Simulation summary

Crystal  Space group  Functional  Remark  Result
Sc5Pd6In  Immm  r2SCAN meta-GGA  -  NN Sc–Pd separation 2.78 Å; NN Pd–In separation 2.92 Å
BaCuSbTe3  P21/m  r2SCAN+rVV10  -  computed Eg^dir (with SOC) 0.46 eV
Ta2Co3Ge  P63/mmc  r2SCAN meta-GGA  -  Ta 5d electron count per atom (filled states) 4.1; occupied Ta 5d band centre relative to EF -2.76 eV; Co 3d electron count per atom (filled states) 7.9; occupied Co 3d band centre relative to EF -2.19 eV; Ge 4s electron count per atom (filled states) 1.3; occupied Ge 4s band centre relative to EF -10.30 eV
Nb14IrGa  Cmmm  r2SCAN meta-GGA  -  absorptive part of the interband relative permittivity at 3 eV 18; absorptive part of the interband relative permittivity at 5 eV 16
BaSrPd2  Amm2  r2SCAN meta-GGA  metallic, and in good metals electrons carry most of the heat  Pugh's ratio B/G 2.15; longitudinal sound velocity 3.11 km/s; transverse acoustic velocity 1.67 km/s; average sound velocity 1.86 km/s; TD 181 K; minimum phonon thermal conductivity 0.38 W/m-K
NdPdSb2  P4/nmm  r2SCAN meta-GGA  -  Pd-site Vzz 3.02 ×10²¹ V/m²; EFG asymmetry (Pd) 0.00; size of the Pd NMR quadrupolar coupling CQ 48.2 MHz; highest pure quadrupole resonance frequency of palladium 14.5 MHz
ZnTeI  C2/m  r2SCAN+rVV10 shifted to the HSE06 gap  -  RI at 589 nm (34° from the c axis) 2.49; n (E ∥ b, λ = 589 nm) 2.56; index of refraction at 589 nm along a principal axis tilted 40° from a 3.09
BaCuGe  P-6m2  r2SCAN meta-GGA  -  formation energy per atom -0.41 eV atom⁻¹
BiBO3  P2/c  r2SCAN meta-GGA  -  average QTAIM charge of Bi 2.07 e; average QTAIM charge of B 2.41 e; average QTAIM charge of O -1.49 e
Ba2TeI2  P-3m1  r2SCAN+rVV10 shifted to the HSE06 gap  -  direct absorption edge (α = 1 μm⁻¹) 3.63 eV; computed offset of the absorption onset above the band gap 0.31 eV; direct absorption edge (α = 10 μm⁻¹) 3.78 eV; 589 nm absorption coefficient due to k-conserving transitions 0.00 per μm; ideal solar cell efficiency for a 0.5 μm thick absorber with direct absorption only 0.7 %
Na3BaSr2BiAs2  Amm2  r2SCAN+rVV10  -  Ba 5p electron count per atom (filled states) 6.0; normalized first moment of the occupied Ba 5p projected density of states about the VBM -13.53 eV; Bi 6s electron count per atom (filled states) 1.8; normalized first moment of the occupied Bi 6s projected density of states about the VBM -9.93 eV; Bi 6p electron count per atom (filled states) 4.8; normalized first moment of the occupied Bi 6p projected density of states about the VBM -1.35 eV
Sc3Rh4Bi  R-3m  r2SCAN meta-GGA  -  formation energy per atom -0.84 eV atom⁻¹
KSr2MnBr8  P2/m  r2SCAN+U+rVV10  -  electron effective mass 17.00 mₑ
CsRb3Cr2O8  P-3m1  r2SCAN meta-GGA  -  E_hull 54 meV per atom; E_coh 4.43 eV atom⁻¹; crystallographic density Dx 3.52 g/cm³
ScHfCoRh  F-43m  r2SCAN meta-GGA  -  CIELAB lightness L* 74; a* value 3; b* 4; chroma C* 5
Ti8Al3  C2/m  r2SCAN meta-GGA  -  DOS at EF 0.68 per eV per atom
ordered RbBa0.5Sr0.5Cl3  P21/c  r2SCAN with spin–orbit coupling  -  r2SCAN+SOC band gap 6.03 eV
CuPd2Se4  Fd-3m  HSE06 hybrid DFT  -  computed bandgap energy 0.00 eV
YCoGa4  Cmcm  r2SCAN meta-GGA  -  Re(ε) at 633 nm 1.8; imaginary part of the dielectric constant at a wavelength of 633 nm 25
AgSnSe2  P4/mmm  r2SCAN meta-GGA  -  total DOS at the Fermi energy calculated with SOC 0.50 per eV per atom
Ba4YCuW2O12  P4/mmm  r2SCAN meta-GGA  -  bulk modulus of elasticity 130 GPa
HgReF6  P-1  r2SCAN+rVV10  -  total DOS at the Fermi energy calculated with SOC 0.11 per eV per atom
Co3NiAl4  P4/mmm  r2SCAN meta-GGA  -  Bader volume averaged over Co sites 18.0 Å3; Bader volume averaged over Ni sites 17.3 Å3; Bader volume averaged over Al sites 5.2 Å3
Ag3CuF8  R-3m  r2SCAN meta-GGA  -  V/N 12.6 A^3/atom